compound	symmetry	method	real part ε_1 of the complex permittivity for 633 nm light	optical dielectric constant (imaginary part, 633 nm)
ZrTiC	C2/m	DFT-r2SCAN	0.06	13
SrVP	P4/nmm	r2SCAN+rVV10	4.7	12